Calculated properties

| formula | system | functional | remark | gas permeation barrier, taken as the maximum insertion energy along the easiest path through the glass with respect to the free gas [eV] | diffusion activation energy E$_{D}$ (maximum along the most favourable pathway through the glass, measured from the most stable site) [eV] |
|---|---|---|---|---|---|
| SiO$_{2}$ in a low-density amorphous state | one Ne atom, at one cell's bottleneck, centred 3.08 Å from the nearest atom of the undisturbed glass, closest contact Ne to O 3.08 Å | rev-vdW-DF2 on r2SCAN+rVV10 geometries | not checked against measurements; the glass is a bond-switching model; the barrier is only a lower bound for its path; a lower path may be missing; the top is approximate, as no saddle converged | -0.05 | 0.04 |